Calculated properties

Compound  Case  Theory  Remark  E$_{t}$ − E$_{v}$ (0/-1), Si$_{0.75}$Ge$_{0.25}$ [eV]  E$_{t}$ − E$_{v}$ (0/-2), Si$_{0.75}$Ge$_{0.25}$ [eV]  E$_{t}$ − E$_{v}$ (-1/-2), Si$_{0.75}$Ge$_{0.25}$ [eV]
Ge dangling bond (backed by two Si and one Ge) with N in place of the Ge near the interface of SiO2 on relaxed Si0.75Ge0.25(001)  0.9 Å into the Si0.75Ge0.25 from interface 1  DFT-HSE06  one site in one model; one charge is only metastable; this method missed its lab check  1.39  1.34  1.29